Simulation summary

crystal	symmetry	method	result
Y2Co2Ru	C2/c	r²SCAN	D(E_F) 0.51 per eV per atom
FeRhTeO6	P42nm	r²SCAN+U	shear modulus 93.7 GPa; tensile modulus 246 GPa; Poisson ratio (ν) 0.31; volumetric mass density 6.49 g/cm^3; B 215 GPa; elastic anisotropy (universal index) 2.3
La2Rh4IrB4	Fmmm	r²SCAN	second-order elastic constant C44 81.0 GPa; second-order elastic constant C55 97.4 GPa; second-order elastic constant C66 89.8 GPa
ScO	P6₃/m	r²SCAN	volume-normalized absorption cross section of a small nanosphere in water (400–700 nm) 27 μm²/μm³; volume-normalized absorption cross section of a small nanosphere in water (700–1350 nm) 11 μm²/μm³
Ca₂GaAlO₅	Cmc2₁	r²SCAN + SOC	VB spin splitting 2 meV; spin splitting of the conduction band 0.00 meV
Rb₂GeB₄O₉	P2₁	r²SCAN	2p-projected electron count per B site in the occupied bands 1.1; boron 2p band centre (filled states only, valence band top at zero) -5.02 eV; 2p-projected electron count per O site in the occupied bands 5.0; oxygen 2p band centre (filled states only, valence band top at zero) -3.03 eV
Sc₂SbO	Pmmn	r²SCAN	second-order elastic constant C11 144 GPa; second-order elastic constant C12 140 GPa; second-order elastic constant C13 51.9 GPa; second-order elastic constant C22 159 GPa; second-order elastic constant C23 27.2 GPa; second-order elastic constant C33 201 GPa
FrYPo2	P63/mmc	r²SCAN shifted to the HSE06 gap + SOC	long-wavelength index of refraction 2.80; clamped-ion dielectric permittivity ε(∞) 7.86; n at 589 nm 3.40; birefringence in the long-wavelength limit 0.103; Δn(589 nm) 0.670; photon energy at which the direct absorption coefficient reaches 1 μm⁻¹ 1.37 eV
Ag₂InF₅	Pnma	HSE	computed E_g^dir 2.80 eV; computed E_gap with SO coupling 2.70 eV; computed min. direct gap (incl. SOC) 2.70 eV
Ta₄ZnGe	P4/mcc	r²SCAN	worst-axis resistivity scaling figure of merit ρ_0 × λ 24.9 ×10⁻¹⁶ Ω m²
Mg₄NiCu	P4/mcc	r²SCAN	energy width ΔE of the hyperbolic window 0.00 eV; absorptive part ε_2 of the interband dielectric function averaged from 800 to 2500 nm 40
CaScNi₂Al₄	Amm2	r²SCAN	Ca 3d projected DOS at the Fermi level (states/eV per Ca atom) 0.39; Sc 3d projected DOS at the Fermi level (states/eV per Sc atom) 0.91; Ni 3d projected DOS at the Fermi level (states/eV per Ni atom) 0.29; Al 3p projected DOS at the Fermi level (states/eV per Al atom) 0.38